Simulation summary

Q: What does r²SCAN give for an additional Cl atom in a-Mo2C (averaged over cells) (remark: not checked against measurements; a site's energy may be too low, if the glass itself settled; a most stable site has a host atom moved to another place, and a lower one may have been missed; an unconverged hop may be higher; the glass itself settled at a site, which makes this unsure; a learned potential made the glass)?
A: The ΔZPE of the diffusion activation energy is -0.01 eV.